AgCuIn₂S₄ in I4̄ by PBE+D3(BJ) (remark: doubtful: the gap is so narrow that the bands may be crossed or inverted) => calculated Eg 0.1 eV
Ti₃Cr₃C₂N₄ in P3m1 by DFT-LDA => lattice constant a 2.922 angstrom, cell parameter along the c axis 13.99 angstrom
TaMoSe₄ in Cm, two-dimensional (2D) nanosheet, N = 2 layers by rev-vdW-DF2 => calculated Eg 0.0 eV
Bi₂Sb₂S₃Te₃, Sb-site Pb (Pb(Sb)) (site 1 of 2) in a sheet, substitution level 1/4 by PET-OMat-S (machine-learned potential) => ΔE_sub -0.2 eV
Y₂Sc₃InN₆ in Cm, neutral Y-site vacancy (V(Y)) (site 1 of 2), supercell of 24 atoms by WC (remark: doubtful) => net spin magnetisation per cell 0.208 μ_B, largest atomic spin magnetic moment 0.058 μ_B
Hf₃ZrSe₇Te in Cm, two-dimensional (2D) nanosheet, layer count 1 by MACE-MPA-0 (machine-learned potential) (remark: doubtful: it includes the strain energy of another functional's geometry) => E_form -1.3 eV/atom
GeSc2Se2Te2 in Imm2, (010) surface, 8.5 Å film by DFT (PBEsol) => surface energy per unit area 0.4 J/m2
thortveitite-type Cd₂V₂O₇(110) slab, 16.6 Å slab by DFT (PBE) => IP 7.2 eV
CdAlGaS₄ in P2, Cd-site Sb (Sb(Cd)) (site 2 of 2), substitution level 1/4 by MACE-MPA-0 (machine-learned potential) => ΔE_sub 2.2 eV
NiTeSe(112̄0) slab in P3m1, 9.3 Å slab by MACE-MPA-0 (machine-learned potential) => surface energy per unit area 0.6 J/m2
FeCoMn₂(110) slab in F4̄3m, 4.0 Å slab by DFT (PBEsol) (remark: doubtful) => mean density of states in a window of roughly ±0.2 eV centred on EF 0.698 states/eV per atom, DOS spin polarization near EF -20.59 %
Ga₃AsBi₂(010) slab in Imm2, 6.5 Å slab by PBE+D4 => work function φ 4.3 eV